Computed values

Calculations on the reaction Ru(dmbd)(CO)3(g) + 10 N2O(g) → Ru(s) + 4 CO2(g) + 5 CO(g) + 5 H2(g) + 10 N2(g) (dmbd: 2,3-dimethylbutadiene) with CCSD(T) with measured sublimation enthalpies yield a reaction enthalpy at 298 K of -26.11 eV.